orthorhombic MgAl3 (space group Cmmm, #65)
functional: PBEsol
volume: 17.5 Å³/atom

orthorhombic ordered YRe2Si0.5Ge0.5C (space group Amm2, #38), -3.6% biaxial strain in the (001) plane, other dimensions held
functional: r2SCAN
mean distance to the nearest neighbour: 2.159 Å
shortest distance from C to its first shell of neighbours: 1.908 Å
longest distance from C to its first shell of neighbours: 1.917 Å